DFT results

DFT-PBEsol run on α-cristobalite SiO2(101) with 4.9 single silanols per nm², band of the C-C stretch of CH3 bonded to C (one mode per cell) at the reacting site after the step O-MoCl4* + AlEt3 → O-MoEtCl3* + AlEt2Cl (earlier: MoCl5 binds at O-H and loses Cl as HCl), 1.6 nm² cell (remark: not checked against measurements; another conformer than in r2SCAN+rVV10; the product may have lower forms) finished: out-of-plane IR intensity per cell = 4.3 km/mol